compound, functional, remark, result
amorphous 43.7Al2O3·41.3SiO2·15.1B2O3, r2SCAN+rVV10, a learned potential made the glass; this method failed its lab check; its conductivities tend to be low, Allen-Feldman thermal conductivity (100 K) 0.442 W/(m K); Allen-Feldman thermal conductivity (150 K) 0.651 W/(m K); Allen-Feldman thermal conductivity (200 K) 0.807 W/(m K); Allen-Feldman thermal conductivity (250 K) 0.921 W/(m K); Allen-Feldman thermal conductivity (400 K) 1.12 W/(m K); Allen-Feldman thermal conductivity (500 K) 1.18 W/(m K)
"a-Si27B36H37 (at.%, ρ = 2.069 g/cm³)", r2SCAN+rVV10, a learned potential made the glass; this method failed its lab check; its conductivities tend to be low, Allen-Feldman thermal conductivity (100 K) 0.315 W/(m K); Allen-Feldman thermal conductivity (150 K) 0.405 W/(m K); Allen-Feldman thermal conductivity (200 K) 0.463 W/(m K); Allen-Feldman thermal conductivity (250 K) 0.505 W/(m K); Allen-Feldman thermal conductivity (400 K) 0.577 W/(m K); Allen-Feldman thermal conductivity (500 K) 0.602 W/(m K)
a-Ga23As37S40, r2SCAN+rVV10, a learned potential made the glass; this method failed its lab check; its conductivities tend to be low, Allen-Feldman thermal conductivity (100 K) 0.179 W/(m K); Allen-Feldman thermal conductivity (150 K) 0.199 W/(m K); Allen-Feldman thermal conductivity (200 K) 0.209 W/(m K); Allen-Feldman thermal conductivity (250 K) 0.214 W/(m K); Allen-Feldman thermal conductivity (400 K) 0.220 W/(m K); Allen-Feldman thermal conductivity (500 K) 0.222 W/(m K)
a-Hf0.68Al0.2Zr0.12O1.2N0.467, r2SCAN+rVV10, a learned potential made the glass; this method failed its lab check; its conductivities tend to be low, Allen-Feldman thermal conductivity (600 K) 0.994 W/(m K)
amorphous Ge45Sb25Te30, r2SCAN+rVV10, a learned potential made the glass; this method failed its lab check; its conductivities tend to be low, Allen-Feldman thermal conductivity (600 K) 0.167 W/(m K)
"a-Si89B11 (at.%, ρ = 2.267 g/cm³)", r2SCAN+rVV10, a learned potential made the glass; this method failed its lab check; its conductivities tend to be low, Allen-Feldman thermal conductivity (100 K) 0.453 W/(m K); Allen-Feldman thermal conductivity (150 K) 0.598 W/(m K); Allen-Feldman thermal conductivity (200 K) 0.679 W/(m K); Allen-Feldman thermal conductivity (250 K) 0.726 W/(m K); Allen-Feldman thermal conductivity (400 K) 0.787 W/(m K); Allen-Feldman thermal conductivity (500 K) 0.803 W/(m K)
amorphous 61.5SiO2·26.8SrO·11.7Na2O, r2SCAN+rVV10, a learned potential made the glass; this method failed its lab check; its conductivities tend to be low, Allen-Feldman thermal conductivity (600 K) 0.725 W/(m K)
"a-C79H21 (at.%, ρ = 2.171 g/cm³)", r2SCAN+rVV10, a learned potential made the glass; this method failed its lab check; its conductivities tend to be low, Allen-Feldman thermal conductivity (600 K) 2.13 W/(m K)
amorphous 71.8HfO2·28.2La2O3, r2SCAN+rVV10, a learned potential made the glass; this method failed its lab check; its conductivities tend to be low, Allen-Feldman thermal conductivity (600 K) 0.876 W/(m K)
a-Li20Ta20O60 (at.%), r2SCAN+rVV10, a learned potential made the glass; this method failed its lab check; its conductivities tend to be low, Allen-Feldman thermal conductivity (600 K) 0.859 W/(m K)
amorphous Si at 2.285 g/cm³, r2SCAN+rVV10, a learned potential made the glass; this method failed its lab check; its conductivities tend to be low, Allen-Feldman thermal conductivity (600 K) 0.894 W/(m K)
a-Sb38Te24Se14S24, r2SCAN+rVV10, a learned potential made the glass; this method failed its lab check; its conductivities tend to be low, Allen-Feldman thermal conductivity (600 K) 0.175 W/(m K)